We ran r2SCAN+rVV10 on the reaction O-H* + MoF6 → O-MoF5* + HF at a full inhibitor layer of butylphosphonic acid (bound by BuPO3H2 + OH* → PC4H10O3* + H2O; 3.4 per nm²), less one molecule per cell, on a-SiO2 (4.1 OH/nm²) (cell footprint 1.45 nm²) (remark: an unconfirmed saddle; one patch of a glass that a learned potential made; the slab has a lower form) and found that its transition-state Bader charge of the reacting O atom is -1.38 e, its transition-state Bader charge of the reacting H atom is 0.71 e, its transition-state Bader charge of the reacting Mo atom is 3.17 e and its transition-state Bader charge of the reacting F atom is -0.71 e. We ran r2SCAN+rVV10 on the reaction O-H* + HfCp(NMe2)3 → O-Hf(C5H5)(NMe2)2* + HNMe2 (HfCp(NMe2)3 = (cyclopentadienyl)tris(dimethylamido)hafnium) at a full inhibitor layer of butanoic acid (bound by nPrCOOH + OH* → C4H7O2* + H2O; 5.0 per nm²), less one molecule per cell, on amorphous HfO2 with 6.7 OH per nm² (1.19 nm² cell) (remark: a surface atom is drawn up, over an unknown barrier; an unconfirmed saddle; one patch of a glass that a learned potential made) and found that its transition-state Bader charge of the reacting O atom is -1.31 e, its transition-state Bader charge of the reacting H atom is 0.55 e, its transition-state Bader charge of the reacting Hf atom is 2.42 e and its transition-state Bader charge of the reacting N atom is -1.23 e. We ran r2SCAN+rVV10 on the reaction O-[C2H6ClSi]* + MoCl5 → O-MoCl4* + [C2H6ClSi]Cl at a full inhibitor layer of dichlorodimethylsilane (bound by SiMe2Cl2 + H* → SiC2H6Cl* + HCl; 3.6 per nm²), less one molecule per cell, on a-Al2O3 (7.2 OH/nm²) (cell footprint 1.11 nm²) (remark: an unconfirmed saddle; one patch of a glass that a learned potential made; the slab has a lower form) and found that its transition-state Bader charge of the reacting O atom is -1.34 e, its transition-state Bader charge of the reacting Si atom is 2.94 e, its transition-state Bader charge of the reacting Mo atom is 2.19 e and its transition-state Bader charge of the reacting Cl atom is -0.64 e.